Computed values

Task: estimate the r2SCAN+rVV10 result for SiH2(NEt2)2 adsorbed on bare α-quartz SiO2(0001), closed by siloxane bridges (adsorbed as the whole molecule, 0.70 per square nanometre).
Answer: min. nonbonded d(H···Si), H in adsorbate, Si in surface 2.96 Å

Task: estimate the r2SCAN+rVV10 result for SiMe4 adsorbed on bare Si(100), with buckled dimers (p(2×2)) (adsorbed as the whole molecule, 0.85 per square nanometre).
Answer: min. nonbonded d(H···Si), H in adsorbate, Si in surface 2.71 Å and largest Si-C bond length change, adsorbed minus free molecule 0.013 Å